DFT results

compound & space group & theory & result \\
\hline
Cs$_{3}$Pu(PO$_{4}$)$_{2}$ & C2/m & r²SCAN & distance to the next valence band of its spin 0.13 eV; distance to the valence top of the other spin 2.71 eV \\
RbCaRuCl$_{6}$ & P312 & r²SCAN+rVV10 & distance to the next valence band of its spin 0.00 eV \\